{"formula": "tetragonal hafnium(IV) silicate (HfSiO₄)", "sg": "I4₁/amd", "case": "O vacancy defect paired with substitutional F on the O site (VO–FO), charge 0, spin 1/2, about Cs symmetry, nucleus: O with 1 Si at 1.63 Å and 2 Hf at 2.13 to 2.24 Å, 2.97 Å from the atom with the most spin", "xc": "r2SCAN on HSE06 geometries", "remark": "this charge is never the stable one; the sign means little, as η is near 1", "quadrupolar coupling constant χ of oxygen-17 [MHz]": -2.73}
{"formula": "the reaction CHCHCHCHCC* → CCHCHCHCC* + H* on Rh(100)", "xc": "harmonic transition-state theory on r2SCAN+rVV10//rev-vdW-DF2", "remark": "the same calculation in rev-vdW-DF2 missed its lab check on barriers", "log10 of the forward rate coefficient in s⁻¹ at 200 °C": 8.5, "log10 of the forward rate coefficient in s⁻¹ at 300 °C": 9.4, "log10 of the forward rate coefficient in s⁻¹ at 400 °C": 10.0, "log₁₀(k_−1/s⁻¹), reverse step, per site with θ = 1 for each reacting adsorbate, T = 300 °C": 6.3}